VMoGe4(010) surface (space group P21/m, no. 11), film 5.2 angstroms in thickness
functional: r²SCAN
work function: 4.61 eV

AuCuSn2, (10-10) slab, about 8 Å thick, with antimony in place of the outermost tin
functional: PW91
work function: 4.85 eV

ScInN2, (11-20) slab, film thickness ~8 Å, {110}-oriented with respect to the parent cubic axes
functional: rev-vdW-DF2
work function: 4.23 eV

FePt, (110) slab, slab thickness ca. 11 Å, Miller indices {100} in the underlying cubic lattice, Si substitution at the outermost Fe positions
functional: GGA-PBEsol
work function: 4.90 eV

Ba2AlSb, (010) slab, approximately 10 Å thick, indexed in the ordered unit cell, with Bi on the outermost Sb sites
functional: GGA-PBE
work function: 2.89 eV

ZrB2, (11-20) slab, about 8 Å thick, with titanium in place of the outermost zirconium
functional: GGA-PBEsol
work function: 4.61 eV

ZrB12(001) surface (space group Fm-3m, no. 225), film 7.4 angstroms in thickness
functional: GGA-PBEsol
work function: 5.41 eV

Fe3Ge(111) surface (space group Pm-3m, no. 221), film 6.2 angstroms in thickness
functional: GGA-PBEsol
work function: 4.85 eV

RuO2(001) surface (space group P42/mnm, no. 136), film 4.6 angstroms in thickness
functional: r2SCAN+rVV10
work function: 4.50 eV
expt.: RuO2 (P42/mnm): work function 5.1 eV

ZrTe2 (space group P-3m1), sheet, 1 layer
functional: LDA
work function: 5.13 eV

TaB, (110) slab, about 11 Å thick, with zirconium in place of the outermost tantalum
functional: GGA-PBEsol
work function: 3.59 eV

half-Heusler MnNiAs(110) surface, film 10.0 angstroms in thickness
functional: GGA-PBE
work function: 4.45 eV

TaNb2Ru9 (space group P-3m1), (0001) surface, 20.0 Å film
functional: GGA-PBEsol
work function: 4.79 eV

CuNi3Sn2, (001) slab, ~13 Å thick ({001} of the parent tetragonal lattice), outermost Sn replaced by In
functional: LDA
work function: 4.42 eV

beta-brass (CuZn) (space group Pm-3m, no. 221), (110) surface plane, film 10.3 angstroms in thickness
functional: GGA-PBEsol
work function: 4.79 eV

HfZrSe2Te2, atomically thin sheet
functional: GGA-PBEsol
work function: 4.96 eV